With evGW0 from r2SCAN, we obtain for triclinic Bi7Ta3O18 in P1 a minimum vertical QP gap in eigenvalue-only self-consistent GW with fixed W (evGW0) of 4.28 eV.
With r2SCAN meta-GGA, we obtain for tetragonal thorium oxytelluride (ThOTe) in P4/nmm an E_f of -2.90 eV atom⁻¹.
With r2SCAN meta-GGA, we obtain for the (1 3 1) surface plane of orthorhombic Mn2RuAl3 in Pmma an E_surf of 1.83 J/m^2.
With GLLB-SC, we obtain for tetragonal CuCdGaS3 in I-42d a calculated difference between the direct and fundamental band gaps (GLLB-SC) of 0.00 eV.
Calculations on monoclinic RbSi2O4(OH) in C2/m with r2SCAN meta-GGA yield a crystallographic density Dx of 2.79 g/cm^3, an E_compound − E_competing phases of -12 meV per atom and a cohesive energy (E_coh) of 5.53 eV atom⁻¹.
Calculations on monoclinic CaLaCrVO6 in Pc with r2SCAN+U yield a V/N of 11.3 Å³/atom.
Calculations on cubic Ni7Si in Fm-3m with r2SCAN meta-GGA yield an E_f of -0.20 eV atom⁻¹.
With r2SCAN+rVV10, we obtain for the (1 0 1) surface plane of tetragonal Ag2InAlTe4 in I-4 an E_surf of 0.41 J/m^2.
Calculations on rhombohedral barium cerate in R-3c with HSE06 hybrid DFT yield a calculated electronic band gap of 4.13 eV. Measurements on BaCeO3 (Pnma) find an optical gap of 3.1 eV (powder, onset of absorption edge, air-annealed, optical transmission).
With r2SCAN meta-GGA, we obtain for tetragonal Ra2HCl2F in P4/nmm a total magnetic moment per atom of 0.00 μB per atom.
With r2SCAN meta-GGA, we obtain for the (1 3 0) surface plane of tetragonal Cd5TeSe4 in I-4 an E_surf of 0.44 J/m^2.
Calculations on rhombohedral CsMgH3 in R-3m with r2SCAN meta-GGA yield a H2 release energy of 0.81 eV per molecule and a relative mass loss Δm/m0 for the first H2 release step of 0.31 %.
With r2SCAN+rVV10, we obtain for Sn3Te2S in P-3m1 a total magnetic moment per atom of 0.00 μB per atom.
With r2SCAN meta-GGA, we obtain for CaFeO3 in Pnma a shear modulus μ of 90.3 GPa and a Young's modulus of elasticity of 232 GPa.
With r2SCAN meta-GGA, we obtain for the (11-23) surface of Nb3N2 in R-3c an electron work function of 3.94 eV.
With HSE06 hybrid DFT, we obtain for trigonal Ga3SiCN3 in P3m1 a calculated smallest direct gap of 3.48 eV.
Calculations on tetragonal CeCo9Ge4 in I4/mcm with r2SCAN meta-GGA yield a crystallographic density Dx of 8.63 g/cm^3, an E_compound − E_competing phases of 31 meV per atom, a cohesive energy (E_coh) of 4.62 eV atom⁻¹ and an electronic DOS g(EF) of 0.68 per eV per atom.
Calculations on Magnéli phase tetravanadium heptoxide with r2SCAN+U+rVV10 yield a total magnetic moment per atom of 0.55 μB per atom.
With diffusion Monte Carlo on cohesion (with LDA's fixed nodes, against r2SCAN), we obtain for hexagonal lithium telluride (Li2Te) in P63/mmc a DMC correction to the cohesive energy of 0.11 eV atom⁻¹.
With r2SCAN meta-GGA, we obtain for the (1 1 0) surface plane of tetragonal Ti3Pd5 in P4/mmm an E_surf of 1.66 J/m^2.
With DFT-LDA, we obtain for Mo2GaC MAX phase in P63/mmc a total magnetic moment per atom of 0.00 μB per atom.
With a photovoltaic cell's simulation (drift-diffusion, with HSE06's gap and AMSET on r2SCAN's bands), we obtain for orthorhombic ScInTe3 in Cmc21 a power conversion efficiency under 520 nm laser illumination of 15.5 %, a FF under 520 nm laser irradiation of 73 %, an Isc per watt of incident laser power at 520 nm of 419 mA/W and a Voc (520 nm laser) of 0.51 V.
With r2SCAN+rVV10, we obtain for the (010) surface of Na2PtS2 in Cmc21 an E_surf of 0.72 J/m^2.
With r2SCAN+rVV10, we obtain for the (0 0 1) surface plane of monoclinic antimony(III) phosphate (SbPO4) in P21/m an E_surf of 0.29 J/m^2.